1. trisilylamine adsorbed on chlorinated monoclinic HfO2(-111), with 2.3 terminal Cl and 6.9 bridging Cl per nm², coverage 0.76 per nm², intact: ωB97M-V//r2SCAN+rVV10 (remark: not checked against measurements) adsorption energy E_ads (negative = exothermic) -0.54 eV
2. borosilicate glass (4 B : 15 Si) with a single Li interstitial, charge +1, mean over cells' lowest sites: DFT (r2SCAN) (remark: this method missed its lab check; the glass is a bond-switching model) shortest interatomic distance from Li 1.94 angstrom
3. c-In2O3, calcium dopant on an indium site, C2-symmetric In site, charge -1, no free-carrier scattering: r2SCAN + T-matrix and Boltzmann transport (remark: this method missed its lab check on dopants that give free carriers; the defect's scattering is probably a little low) n_defect for a 10% reduction in κL at 300 K 2.7e+20 cm⁻³
4. MoSi2 (#139), freestanding 1.81 nm (110) film, 8 atomic layers, 300 K, current along [1-10]: PBEsol + non-self-consistent spin-orbit coupling on rescaled r2SCAN geometries (remark: not checked against measurements) conductance per unit width in the ballistic limit 6.97 G₀/nm, G_ballistic/A 0.299 ×10¹⁵ S/m², specific ballistic conductance (G/A) divided by its bulk value 2.47, relative conductivity σ/σ_bulk (constant-τ approximation, same τ for both) 1.44
5. isolated neutral Sc–I atom pair, lowest electronic state found, head-on collision, by centre-of-mass energy: scalar-relativistic LDA (remark: not checked against measurements) classical turning point at 1 eV 1.917 angstrom, classical turning point at 3 eV 1.847 angstrom, classical turning point at 10 eV 1.685 angstrom, classical turning point at 30 eV 1.457 angstrom, classical turning point at 100 eV 1.149 angstrom, classical turning point at 300 eV 0.866 angstrom
6. non-crystalline In–Ga–Zn oxide with [In]:[Ga]:[Zn] = 10:1:1, O atom (bonded to 2 In, 1 Ga and 1 Zn; 3.94 Å from the defect) at interstitial H (charge -1; as H on metal; nearest metals In at 1.8 Å, In at 1.9 Å, Ga at 3.1 Å, Ga at 3.3 Å and In at 3.3 Å): DFT (r2SCAN) (remark: not checked against measurements; a learned potential made the glass; usually not the lowest form at this charge; includes a lasting rearrangement of the glass; without the cell's charged background, about 0.2 eV higher per unit of positive charge; with the core hole its sign may differ) O 1s XPS binding energy shift (initial-state approximation) referenced to the mean of all O sites in the defect-free film -0.25 eV, initial-state O 1s core-level binding energy shift relative to the same atom in the defect-free structure 0.04 eV
7. a bilayer of WSSe (S-W-Se from the bottom) on MoSSe (Se-Mo-S from the bottom) in AbA CaC stacking, sites lettered from the bottom, anions in capitals, strained to a common lattice: optB86b-vdW (remark: not checked against measurements) potential step ΔV (upper minus lower vacuum) 87.4 mV, in-plane rigid-layer mode frequency 18.3 cm-1, interlayer breathing mode frequency in the rigid-layer approximation 30.4 cm-1
8. thermal ALD of RhSi on Si-terminated MnP-type RhSi(011) (axes b < a < c) from [RhCl(CO)2]2, then Si2H6, doses: 10 Pa for 2 s then 100 Pa for 10 s, with 5 s purges: a mean-field microkinetic model on RPBE//rev-vdW-DF2 (worse than guessing on published processes) (remark: this model missed its lab check; growth from the precursor alone may be false; the model has no sink for the precursor's carbon, so any that stays limits growth; some by-products' volatility is assumed; saturation is unsure, as dense layers rebuild the surface; no growth of RhSi; that may be false, as this functional puts deposition too far uphill) net growth per cycle of rhodium at a deposition temperature of 100 °C 0.12 atoms/nm², net growth per cycle of silicon at a deposition temperature of 100 °C 0.12 atoms/nm²
9. (100)-oriented Si0.5Ge0.5 with every surface dimer passivated as Si–OH and Ge–H, on alternate sides of the dimer row, etch step (*Ge)(*GeH)(*Si)Si(OH) + HBr(g) → (*Ge)(*GeH)(*Si)SiBr + H2O(g) (HBr replacing OH), at the Si that starts bonded to O at 1.66, Si at 2.36, Ge at 2.40 and Ge at 2.47 Å, whose 1.66 Å bond breaks, 1.22 nm² cell: r2SCAN+rVV10 (remark: one random arrangement of the alloy) vibrational zero-point correction to ΔE‡ with respect to the pre-reaction adsorption complex 0.09 eV, zero-point energy correction to the TS energy with respect to the isolated reactants 0.14 eV, zero-point vibrational energy (ZPVE) correction to the pre-reaction adsorption energy 0.05 eV, zero-point contribution to ΔE_rxn from separated reactants to separated products 0.07 eV
10. the (-312) twin boundary in β-Ga2O3: hybrid DFT (HSE06) (remark: not checked against measurements; a lower structure may exist) EGB 1.312 J m⁻²
11. the reaction Al(CH3)2* + RhCl3* → Al(CH3)2Cl* + RhCl2* on Al/Rh-terminated RhAl(110): rev-vdW-DF2 (remark: this method puts whole depositions too far uphill) energy change of the surface reaction, each species adsorbed on its own -1.01 eV
12. splitting of adsorbed CH3C(CH2)CH2 into adsorbed CH3C(CH)CH2 and one hydrogen adatom on the nitrogen-terminated (10-11) plane of epsilon-phase TaN: RPBE//rev-vdW-DF2 (remark: not checked against measurements) energy change of the surface reaction, each species adsorbed on its own -0.60 eV
13. gaseous ZnMe(hmds), name: (bis(trimethylsilyl)amido)(methyl)zinc: r2SCAN-D4//ωB97X-D3(BJ) (remark: not checked against measurements) VIE 7.95 eV, first adiabatic ionization energy 7.65 eV
14. gas-phase reaction Rh(EtCp)(chd) → Rh(cyclo[CH2CHCHCHCHCH]) + EtCpH, EtCpH: 1-ethylcyclopentadiene, chd: 1,3-cyclohexadiene: transition-state theory on ωB97M(2)//PBE0-D3(BJ) with Lindemann falloff (remark: the same calculation in ωB97M-V missed its lab check on main-group rates; the saddle lies below the separated products; a ground state's spin is unsure) log10 of the rate constant in s⁻¹ at 300 °C in 100 Pa of N2 -15.1
15. non-crystalline In–Ga–Zn oxide with [In]:[Ga]:[Zn] = 1:3:2, O atom (bonded to 1 In, 1 Ga and 1 Zn; 2.88 Å from the defect) at an O vacancy holding two H (charge 0; as two H on metals; the missing O was bonded to 2 In, 1 Ga and 1 Zn; nearest metals In at 1.6 Å, Ga at 1.8 Å, Zn at 2.7 Å, In at 3.3 Å and Ga at 3.8 Å): LAK on r2SCAN geometries (remark: such values missed their lab check; a learned potential made the glass; the structure isn't a minimum in HSE06; includes a lasting rearrangement of the glass) ¹⁷O quadrupole coupling constant (C_Q) 4.29 MHz
16. WC (#187), N randomly substituted for C, 2.9 per 100 lattice sites, or 6% of the C sites: r2SCAN on PBEsol geometries approximate percentage of the projected density of states at EF on W atoms 96 %, approximate percentage of the projected density of states at EF on C atoms 4 %, approximate percentage of the projected density of states at EF on N atoms 0.0 %
17. Re segregated at the Σ5 (210)[001] symmetric tilt grain boundary in bcc Mo, substituting for Mo on the boundary plane, one solute atom per 0.89 nm²: DFT (r2SCAN) (remark: this method missed its lab check) segregation energy relative to a substitutional site in bulk Mo (negative = favorable segregation) -0.27 eV
18. ZrO2 in the antipolar Pbca structure with a cation-site Ti doping level of 37.5%, stress-free, one quasi-random Zr20Ti12O64 cell: DFT (PBEsol) (remark: not checked against measurements) energy relative to the m-phase 78.7 meV per formula unit
19. bcc Mo(110) / C11b Re2Al(103) junction, listed from the bottom up, matched at 6:2 surface cells, strained by up to 2.8%, close-packed rows parallel: DFT (r2SCAN) (remark: an idealized interface) interface plane spacing, Mo (lower) / Re2Al (upper) 2.21 angstrom, shortest Mo–Al bond across the interface of lower Mo and upper Re2Al 2.72 angstrom, shortest Mo–Re bond across the interface of lower Mo and upper Re2Al 2.64 angstrom
20. AlH2Cl adsorbed on W(110): optB88-vdW//rev-vdW-DF2 (remark: the same calculation in rev-vdW-DF2 missed its lab check; some starts fell apart, so it may be short-lived) E_ads (negative if bound) -3.26 eV, formation energy E_f with respect to solid aluminum and gaseous HCl and H2 -3.65 eV
21. wz-GaN with a cation-site Y concentration of 8.33%, (0001) film at +3% biaxial strain, one quasi-random Ga44Y4N48 cell, lowest unconstrained path found for polarization reversal in 48 formula units: HSE06 on r2SCAN+rVV10 geometries (remark: not checked against measurements) polarization reversal barrier 81.6 meV per formula unit
22. mixed H/Cl-terminated Si(111), made from the one-H-per-top-Si-atom surface by replacing 5.2 H per nm² with Cl, 1.15 nm² cell: r2SCAN+rVV10 (remark: from a provisional projection) Cl-Si ICOHP (avg.), added Cl attached to 1 Si -6.99 eV, mean Cl-Si bond order (ICOBI) for added Cl bonded to 1 Si 0.89
23. deformation-type (intrinsic) stacking fault on (111) in a random fcc Au0.917Pt0.083 alloy, without segregation: RPBE on r2SCAN geometries (remark: the same calculation in r2SCAN missed its lab check) SFE 42.3 mJ/m²
24. BaAg2As2 (#139), r2SCAN structure: LAK a-axis ρ₀λ figure of merit in the constant-mean-free-path approximation 71.0 ×10⁻¹⁶ Ω m², (ρ₀λ)_c, constant mean free path 37.4 ×10⁻¹⁶ Ω m², ρλ (constant λ, from direction-averaged σ) 54.6 ×10⁻¹⁶ Ω m²
25. AlMe3 adsorbed on dried amorphous SiO2, with strained, exposed Si and 1.4 free OH per nm², coverage 0.69 per nm², reacted: split into AlC2H6 (on O) and CH3 (on Si), 1 Al-C bond opened: rev-vdW-DF2//r2SCAN+rVV10 (remark: the same calculation in r2SCAN+rVV10 missed its lab check; one small patch, and a learned potential made the glass; counts from the monomer, though the vapour can be largely dimers; the surface is metastable, as it has a lower form; other products may be lower) E_ads for reactive adsorption from the gas phase (negative if exothermic) -3.41 eV
26. aqueous [MoO2(C4H5O6)(OH)(H2O)], distorted octahedral, singlet, ligand bound by 1 alcohol OH and 1 carboxyl O, protonated at alcohol O, carboxyl O and coordinated alcohol O; ligand, in any protonation state: L-tartrate: B3LYP-D4/C-PCM with no outer waters d(O–H) of the most positively charged hydrogen 0.971 angstrom, ZPE 391.2 kJ/mol, co-ordination number of the molybdenum centre 6
27. amorphous Si3N4, one Kr atom, at one cell's lowest site, centred 2.53 Å from the nearest atom of the undisturbed glass, closest contact Kr to N 2.70 Å: rev-vdW-DF2 on r2SCAN+rVV10 geometries (remark: not checked against measurements; a learned potential made the glass) incorporation energy relative to the isolated gas species (negative if bound) 1.88 eV
28. CHCHCCH(ads) on IrSi(011) (b < a < c setting) with outermost Si layer: rev-vdW-DF2 (remark: this method missed its lab check) E_f (vs. CH4(g), H2(g)) 4.55 eV
29. gas-phase reaction C6H5NH2 + Si(OCH3)(OSiH3)3 → Si(OH)(OSiH3)3 + C6H5NHCH3, second reactant: a molecular model of a methoxy group; surface modeled: silica: ωB97X-D3(BJ) activation entropy at 298 K and 1 bar relative to the separated reactants on the singlet surface -207.4 J/(mol K), zero-point energy of the singlet transition state relative to the separated reactants 0.2 kJ/mol
30. perovskite SrTiO3, (001) film clamped to the lattice of SrVO3, space group I4cm: HSE06 on r2SCAN+rVV10 geometries (remark: not checked against measurements) calculated band gap 3.71 eV
31. gas-phase reaction e + SiFI2 → SiI2 + F⁺ + 2e: PBE0-D3(BJ)//ωB97X-D3(BJ) (remark: not checked against measurements) thermochemical threshold at 0 K 22.11 eV
32. Pt (#225): RPBE on rescaled PBEsol geometries bulk electronic density of states at EF 2.21 states/(eV atom)